Simulation summary

At the r2SCAN+U and HSE06 level, rodolicoite (ferric orthophosphate) shows an elastic constant (C11) of 42.5 GPa, an elastic constant (C12) of 13.6 GPa, an elastic constant (C13) of 14.2 GPa, an elastic constant (C33) of 68.9 GPa, an elastic constant (C44) of 23.3 GPa and an elastic constant (C14) of 5.0 GPa.